| formula | symmetry | system | theory | remark | result |
|---|---|---|---|---|---|
| the reaction SiHCl3* → SiCl3* + H* on Si-terminated TaSi2(10-12) precovered with 11.8 Si per nm² | - | 1.53 nm² cell | harmonic transition-state theory on RPBE//rev-vdW-DF2 | may be too fast, as any rise to the separated fragments isn't counted; the reactant is unbound in this method, so this means little | log10 of the forward rate constant in s⁻¹ (200 °C) 6.6; log10 of the forward rate constant in s⁻¹ (300 °C) 7.5; log10 of the forward rate constant in s⁻¹ (400 °C) 8.1 |
| amorphous W64B20N16 with one added La atom | - | inserted into the largest voids, then relaxed, average over sites | RPBE on r2SCAN geometries | not checked against measurements; a learned potential made the glass | solution energy (against bulk La) 0.43 eV |
| IGZO | #10 | Ga-site Tc, Ga and Zn ordered in rows, charge +1, spin 3/2, about Cs symmetry, nucleus: Zn with 4 O at 1.96 to 2.02 Å, 3.41 Å from the atom with the most spin, mean of 2 alike | PBEsol on HSE06 geometries | - | quadrupole coupling eQVzz/h of ⁶⁷Zn 11.4 MHz; net spin on the atom (in its Voronoi cell) 0.010 electrons |
| diffusion of the pair of substitutional P and a vacancy on Cu sites along the Σ5 (310)[001] symmetric tilt grain boundary in θ-CuAl2 | - | - | DFT-PBEsol | not checked against measurements | segregation energy from the same defect in bulk CuAl2 (negative if bound) -0.64 eV |
| HF + Si(NH2)3(NHSiF3) reaction yielding SiF4 + Si(NH2)4 in water | - | un-ionized molecules at 1 M in pure water, without explicit solvation | r2SCAN-D4/SMD//B3LYP-D4 | checked against only a few measurements; the continuum hydrates HF too weakly | Gibbs energy of reaction at 25 °C -36.3 kJ/mol |
| ordered Hf0.5Zr0.5O2 | Pc | Ta_Hf–H_i pair, μ_tot(q = +1) = 1 μB, μ_tot(q = 0) = 0 μB, q = +1 in a metastable atomic configuration | DD-r2SCAN | one charge is never the lowest (negative U) | mass-weighted displacement ΔQ between the charge states (+1/0) 4.49 amu^½ Å; largest displacement of an atom between the charge states (+1/0) 0.91 Å |
| beta-Si3N4 | P63/m | vanadium (V, which isn't a vacancy) on Si's site, charge 0, spin 1/2, about Cs symmetry, nucleus: Si with 4 N at 1.72 to 1.74 Å, 3.05 Å from the atom with the most spin, mean of 2 alike | r2SCAN on HSE06 geometries | the isotropic part lacks core polarization | isotropic ²⁹Si hyperfine coupling a -24.3 MHz; axial ²⁹Si hyperfine coupling b (A∥ = a + 2b) -1.16 MHz |
| wurtzite aluminum nitride | - | Sc_Al–N_i pair, q = -1 | DFT-r2SCAN | such values missed their lab check | initial-state N 1s binding-energy shift from the perfect crystal (one atom 3.1 Å from the defect's centre, the higher in value of 2 sorts there) -0.76 eV; initial-state N 1s binding-energy shift from the perfect crystal (one atom 3.5 Å from the defect's centre) -0.86 eV; initial-state N 1s binding-energy shift from the perfect crystal (one atom 3.9 Å from the defect's centre, the lower in value of 2 sorts there) -0.32 eV; initial-state N 1s binding-energy shift from the perfect crystal (one atom 3.9 Å from the defect's centre, the higher in value of 2 sorts there) -0.06 eV |
| a-InZnO (In:Zn = 1:2) | - | O atom (neighbours Zn at 1.96 Å (which has 4 O), Zn at 1.99 Å (4 O), Zn at 1.99 Å (5 O), In at 2.19 Å (4 O); 2.51 Å from the defect) at an O vacancy with one H 2.9 Å away (charge -1; as H on metal; the missing O was bonded to 1 In and 3 Zn; the metals nearest to the vacant site are Zn at 1.5 Å, Zn at 1.6 Å, Zn at 1.9 Å, In at 2.7 Å and In at 2.9 Å) | HSE06 ΔSCF on r2SCAN geometries | not checked against measurements; a learned potential made the glass; metals trap two of the electrons, and in HSE06 such forms are almost never as stable as charge +1; without the cell's charged background, about 0.2 eV higher per unit of positive charge | core-level O 1s binding-energy shift (relative to its element's mean in the defect-free film) -0.07 eV |
| 3C-silicon carbide | - | N_C–Vac_Si pair, 3C polytype, charge -1, spin 1, about C3v symmetry, nucleus: N with 3 Si at 1.77 Å, part of the defect, 3.43 Å from the atom with the most spin | DD-PBE0 on HSE06 geometries | - | isotropic ¹⁴N hyperfine coupling a -1.37 MHz; axial ¹⁴N hyperfine coupling b (A∥ = a + 2b) -0.02 MHz; quadrupole coupling eQVzz/h of ¹⁴N -2.83 MHz; net spin on the atom (in its Voronoi cell) 0.003 electrons |
| silicon-rich amorphous SiN:H containing 13 at.% hydrogen (modeled as Si52N56H16) | - | reaction Si-Si + HCl → Si-Cl + H-Si of one molecule with one Si-Si bond, reaction at one typical bond 2.28 Å long, with 2 N and 2 Si around the attacked silicon and 2 N and 2 Si around the outgoing one, whose remaining bonds lie 86°, 102° and 119° from the reacting bond | rev-vdW-DF2 on r2SCAN+rVV10 geometries | barely checked against measurements; the glass is a bond-switching model; other bonds change too; probably about 0.2 eV too low, to judge by coupled cluster on molecules; the highest of 2 saddles; the attacked bond doesn't fully break | transition-state energy (relative to the free gas and the empty glass) 1.24 eV; activation barrier (from the molecule's lowest state beside the bond) 1.04 eV |
| a-InGaO (In:Ga = 2:1) | - | O atom (bonded to 2 In and 1 Ga at 1.84 to 2.15 Å), defect-free, melt-quenched sample 6 | HSE06 on r2SCAN geometries | such values missed their lab check; a learned potential made the glass | quadrupole coupling C_Q of ¹⁷O 5.36 MHz |
| non-crystalline In2O3 | - | one He atom | r2SCAN on r2SCAN+rVV10 geometries | not checked against measurements; a learned potential made the glass; in some cells a lower path may be missing | barrier to permeation (highest point of the easiest path through the glass, relative to the free gas, median over 5 cells) 1.86 eV; barrier to diffusion (highest point of the easiest path through the glass, relative to the lowest site, median over 5 cells) 1.43 eV |
| reaction cyclo[C(CH3)N(CH3)SiH2N(CH3)]* → SiH2N(C(CH3)(NCH3))(CH3)* on Ni/Si-terminated NiSi(010) (axes b < a < c) | - | - | rev-vdW-DF2 | this method missed its lab check | activation barrier from the adsorbed reactant 0.46 eV |
| RuCl2(CO)3(ads) → RuCl(CO)3(ads) + Cl(ads) on Ru(0001) at a Si precoverage of 11.8 nm⁻² | - | surface cell area 1.02 nm² | rev-vdW-DF2 | this method missed its lab check on clean surfaces' barriers; the layer has a lower arrangement that the search missed; an earlier saddle may be higher | energy of the transition state relative to the gas-phase reactant -3.34 eV; energy of the transition state less that on the clean surface, both relative to the gas 1.47 eV |
| a-GaZnO (Ga:Zn = 1:5) | - | O atom (neighbours Zn at 1.87 Å (which has 4 O), Ga at 1.87 Å (3 O), Zn at 1.91 Å (4 O); 2.42 Å from the defect) at an O vacancy (charge 0; the missing O was bonded to 1 Ga and 3 Zn; nearest metals Ga at 1.5 Å, Zn at 1.6 Å, Zn at 2.7 Å, Zn at 2.8 Å and Zn at 3.1 Å) | r2SCAN ΔSCF | not checked against measurements; a learned potential made the glass | core-level O 1s binding-energy shift (relative to its element's mean in the defect-free film) -0.29 eV |